| compound | system | functional | lowest optical phonon wavenumber at Γ [cm-1] |
|---|---|---|---|
| solid Ni(tmeda)(acac)2 | molecular crystal, space group Pc, 2 formula units per primitive cell | rev-vdW-DF2 | 32 |